{"compound": "monoclinic HfO2", "space_group": "P21/c", "system": "Lu on Hf's site next to Nb on Hf's site, charge -1, spin 1/2, about C1 symmetry, nucleus: Hf with 7 O at 2.04 to 2.24 Å, 3.41 Å from the atom with the most spin", "method": "r²SCAN on HSE06 geometries", "remark": "hardly checked against measurements for such a metal; the isotropic part lacks core polarization", "isotropic hyperfine coupling constant of ¹⁷⁷Hf [MHz]": 18.3, "dipolar ¹⁷⁷Hf hyperfine coupling constant T (A∥ = a_iso + 2T) [MHz]": 0.29}